DFT results

DFT-r2SCAN run on La2PtAuGe4 in Amm2, no. 38 finished: field gradient Vzz (Pt) = -3.40 ×10²¹ V/m², field gradient's asymmetry (Pt) = 0.01, field gradient Vzz (Au) = -6.98 ×10²¹ V/m², field gradient's asymmetry (Au) = 0.38, quadrupole coupling size (Au) = 92.3 MHz, highest NQR line (Au) = 47.2 MHz
r²SCAN with spin–orbit coupling run on Ni5Rh2Pt5 in C2/m, no. 12 finished: orbital moments (spins along [0.24 0 1], Rh) = 0.073 μB, orbital moments (spins along b, Rh) = 0.050 μB
DFT-r2SCAN run on Mg7Al22O40 in Cm, no. 8 finished: electron polaron mass = 1.0 m_e
r²SCAN with spin–orbit coupling run on Sc5Co2In2Ga in P4/mbm, no. 127 finished: magnetic anisotropy constant = -0.095 MJ/m³, magnetic anisotropy energy = -0.058 meV per magnetic atom
r²SCAN+rVV10 run on HgH in Fddd, no. 70 finished: field gradient Vzz (Hg) = 13.5 ×10²¹ V/m², field gradient's asymmetry (Hg) = 0.26, quadrupole coupling size (Hg) = 126 MHz, highest NQR line (Hg) = 63.8 MHz
r²SCAN with spin–orbit coupling run on Fe2CoAuN in P4/mmm, no. 123 finished: orbital moments (spins along a, Au) = 0.053 μB
r²SCAN with spin–orbit coupling run on SrBi2O6 in P63/mcm, no. 193, holes in the valence band finished: highest power factor over relaxation time (600 K) = 27 ×10¹⁰ W/(m K² s)
DFT-r2SCAN run on CsPoF6 in R-3m, no. 166 finished: mean electron mass = 7.20 electron masses